Simulation summary

With PET-MAD-S 1.6 (machine-learned potential), we obtain for LaPt2Sn (P4/mmm) a bulk elastic modulus of 102 GPa.
Calculations on Re3Pd5 (Pmm2) with DFT (PBEsol) yield an electronic DOS in a window of about ±0.2 eV centered on the Fermi energy of 0.811 states/eV per atom.
Calculations on Mn4Re12Ru12Ti (I-43m) with DFT (PBE) yield a unit cell dimension a of 9.505 Å.
Calculations on Co6HfSi6Zr2 (C2/m) (+3% equibiaxial strain in (100)) with r2SCAN meta-GGA yield a V/N of 13.7 Å^3/atom.